* InNaK₂As₂ (Ibam, no. 72), temp. 300 K: r²SCAN+rVV10 lattice thermal conductivity 1.7 W/(m K), isotopically pure lattice thermal conductivity 1.7 W/(m K), lattice thermal conductivity in 100 nm grains 1.3 W/(m K), lattice thermal diffusivity 1.2 mm²/s, isochoric heat capacity 1.39 MJ/(m³ K), heat capacity weighted anharmonic linewidth percent of frequency 2.2
* BaZnOSe (Cmcm), holes: r²SCAN with spin–orbit coupling Seebeck coefficient at 300 K (doping 1e+18 per cm³) 469 μV/K, Seebeck coefficient at 300 K (doping 1e+19 per cm³) 275 μV/K, Seebeck coefficient at 300 K (doping 1e+20 per cm³) 112 μV/K, Seebeck coefficient at 300 K (doping 1e+21 per cm³) 31 μV/K
* Al₃SnB₄O₁₂ (R32, no. 155): r²SCAN and HSE06 (remark: signs depend on the cell's orientation) piezoelectric stress coefficient (e11) -0.04 C/m², piezoelectric stress coefficient (e14) -0.11 C/m²
* AlMgSi (Pnma, no. 62): r²SCAN superconducting temperature at other mu star (0.10) 0.57 K, superconducting temperature at other mu star (0.16) 0.00 K
* sinoite (Si₂ON₂): r²SCAN percent change of axes for 1 percent of volume (a) 0.26, percent change of axes for 1 percent of volume (b) 0.42, percent change of axes for 1 percent of volume (c) 0.32
* Al₃InAs₄ (P4̄3m, no. 215), free carriers (electrons): r²SCAN with spin–orbit coupling Seebeck coefficient at 300 K (doping 1e+18 per cm³) -480 μV/K, Seebeck coefficient at 300 K (doping 1e+19 per cm³) -286 μV/K, Seebeck coefficient at 300 K (doping 1e+20 per cm³) -127 μV/K, Seebeck coefficient at 300 K (doping 1e+21 per cm³) -40 μV/K
* MoPdBaO₆ (P312, no. 149): r²SCAN (remark: without LO-TO splitting) top optical phonon 735 cm⁻¹
* HgAg₂SiTe₂Se₂ (C2, no. 5), free carriers (electrons): HSE06 with spin–orbit coupling Seebeck coefficient at 300 K (doping 1e+18 per cm³) -244 μV/K, Seebeck coefficient at 300 K (doping 1e+19 per cm³) -91 μV/K, Seebeck coefficient at 300 K (doping 1e+20 per cm³) -61 μV/K
* ThBa₂S₆ (P4₂/nmc, no. 137): r²SCAN and r²SCAN+rVV10 electronic permittivity 5.40, ionic permittivity 7.57, refractive index 2.32, birefringence 0.127, reflectance below the gap 0.159, electronic polarisability 34.4 Å³ per formula unit
* Ba2InO3Cl (P4/nmm), electrons: HSE06 with spin–orbit coupling highest power factor over relaxation time (300 K) 2.7 ×10¹⁰ W/(m K² s), highest power factor over relaxation time (600 K) 8.3 ×10¹⁰ W/(m K² s), highest power factor over relaxation time (900 K) 16 ×10¹⁰ W/(m K² s)
* CoBiSeO₆ (P3̄1c, no. 163): r²SCAN+U (remark: without LO-TO splitting) top optical phonon 723 cm⁻¹
* YLaO₃ (C2, no. 5): r²SCAN elastic constant (C44) 57.6 GPa, elastic constant (C55) 43.0 GPa, elastic constant (C66) 57.1 GPa, elastic constant (C15) 1.1 GPa, elastic constant (C25) 0.6 GPa, elastic constant (C35) 1.1 GPa